{"compound": "Ga4SeS3", "space_group": "P-6m2", "system": "Al_Ga defect (site 3 of 4), 1 in 32", "method": "r2SCAN+D3(BJ)", "substitution energy [eV]": -0.54}
{"compound": "RbMo3S3", "space_group": "P63/m", "system": "Cs_Rb defect, 1 in 4", "method": "r2SCAN", "substitution energy [eV]": -0.08}
{"compound": "L12 PdCu3", "space_group": "Pm-3m", "system": "Ru substituting for Pd, 1 in 8", "method": "r2SCAN", "substitution energy [eV]": 1.78}
{"compound": "rhombohedral perovskite lanthanum aluminate", "system": "Ca_La defect, 1 in 8", "method": "PBEsol", "substitution energy [eV]": 3.49}
{"compound": "Sr3CaAg4", "space_group": "P4/mmm", "system": "Pb_Ag defect, 1 in 16", "method": "r2SCAN", "substitution energy [eV]": -1.12}
{"compound": "AlB2-type vanadium diboride", "system": "Ni_V defect, 1 in 8", "method": "MACE-MPA-0 (machine-learned potential)", "substitution energy [eV]": 2.88}
{"compound": "Sb2AsS2", "space_group": "C2/m", "system": "Be_As defect, 1 in 6", "method": "HSE06+D3(BJ)", "remark": "doubtful: it includes the strain energy of another functional's geometry", "substitution energy [eV]": 1.97}
{"compound": "FePt2Sn4", "space_group": "P-1", "system": "Ni substituting for Fe, 1 in 4", "method": "PBEsol", "substitution energy [eV]": -0.81}
{"compound": "Mg2MnCl6", "system": "S_Cl defect (next to 1 Mg and 2 Mn) in a sheet, 1 in 18", "method": "vdW-DF-cx", "remark": "doubtful: it includes the strain energy of another functional's geometry", "substitution energy [eV]": 1.80}
{"compound": "Ti4Ga5Sn", "space_group": "P4/m", "system": "Hg_Ga defect (next to 5 Ga, 1 Sn and 6 Ti), 1 in 15", "method": "r2SCAN", "substitution energy [eV]": 1.00}
{"compound": "PdNiGe", "space_group": "P4/nmm", "system": "In_Ni defect, 1 in 8", "method": "r2SCAN", "substitution energy [eV]": 2.82}
{"compound": "In5AlN4As2", "space_group": "P3m1", "system": "Sn substituting for In (site 1 of 5), 1 in 15", "method": "r2SCAN", "substitution energy [eV]": 0.60}
{"compound": "silver antimony telluride", "space_group": "I41/amd", "system": "Pb_Sb defect, 1 in 8", "method": "HSE06", "remark": "doubtful", "substitution energy [eV]": -0.46}
{"compound": "In2GaAlSb4", "space_group": "P-4m2", "system": "Zn_Ga defect, 1 in 4", "method": "r2SCAN-L", "remark": "doubtful: it includes the strain energy of another functional's geometry", "substitution energy [eV]": 0.47}
{"compound": "Zr4PtGa", "space_group": "I422", "system": "Y_Zr defect, 1 in 16", "method": "BEEF-vdW", "substitution energy [eV]": 0.32}
{"compound": "D019 MoCo3", "space_group": "P63/mmc", "system": "Zr_Co defect, 1 in 18", "method": "PBEsol", "substitution energy [eV]": 1.74}
{"compound": "Sn2As2Se5", "space_group": "P-3m1", "system": "Bi substituting for Se (next to 3 As), 1 in 20", "method": "rVV10", "substitution energy [eV]": 0.06}
{"compound": "Rh3BSn", "space_group": "I4/mcm", "system": "Sb_Sn defect, 1 in 6", "method": "PET-OMAD-S (machine-learned potential)", "substitution energy [eV]": 0.39}
{"compound": "Zr5TaSb2", "space_group": "C2/c", "system": "As_Sb defect, 1 in 8", "method": "r2SCAN", "substitution energy [eV]": -0.37}
{"compound": "InGa5N5Sb", "space_group": "P3m1", "system": "C_N defect (site 3 of 5), 1 in 15", "method": "PBEsol", "substitution energy [eV]": 2.80}
{"compound": "hexagonal yttrium disilicide", "system": "Al_Si defect, 1 in 24", "method": "PBEsol", "substitution energy [eV]": -0.02}
{"compound": "AlB2-type manganese diboride", "system": "Cd_Mn defect, 1 in 8", "method": "MS1", "remark": "doubtful: it includes the strain energy of another functional's geometry", "substitution energy [eV]": 4.88}
{"compound": "LuCuAs2", "space_group": "P4/nmm", "system": "Co substituting for Cu, 1 in 8", "method": "r2SCAN", "substitution energy [eV]": 0.37}
{"compound": "CaMgSn", "space_group": "P4/nmm", "system": "Bi_Sn defect, 1 in 8", "method": "r2SCAN", "substitution energy [eV]": 0.03}
{"compound": "orthorhombic strontium hafnate", "space_group": "Pnma", "system": "Bi_Hf defect, 1 in 8", "method": "LDA", "remark": "doubtful: it includes the strain energy of another functional's geometry", "substitution energy [eV]": 9.41}
{"compound": "InGaS3", "space_group": "P61", "system": "Zn substituting for Ga, 1 in 6", "method": "LDA", "remark": "doubtful: it includes the strain energy of another functional's geometry", "substitution energy [eV]": 1.60}
{"compound": "monoclinic tungsten trioxide", "space_group": "P21/c", "system": "Se_W defect (site 2 of 2), 1 in 8", "method": "r2SCAN", "substitution energy [eV]": 9.20}
{"compound": "ZnFePO5", "space_group": "P-1", "system": "Sb_P defect, 1 in 4", "method": "r2SCAN", "substitution energy [eV]": 4.90}
{"compound": "CrB-type scandium monosilicide", "system": "Ti_Sc defect, 1 in 14", "method": "HSE06", "remark": "doubtful: it includes the strain energy of another functional's geometry", "substitution energy [eV]": 0.50}
{"compound": "CdHg3ZnTe5", "space_group": "R3m", "system": "Bi_Te defect (site 4 of 5), 1 in 20", "method": "r2SCAN", "substitution energy [eV]": 1.85}
{"compound": "Mg3Zn4O7", "space_group": "C2", "system": "F_O defect (site 3 of 4), 1 in 14", "method": "HSE06", "remark": "doubtful: it includes the strain energy of another functional's geometry", "substitution energy [eV]": 0.64}
{"compound": "Cd2Hg4Se3Te3", "space_group": "Cm", "system": "Ga_Hg defect (next to 2 Se and 2 Te), 1 in 12", "method": "r2SCAN", "remark": "doubtful", "substitution energy [eV]": -0.27}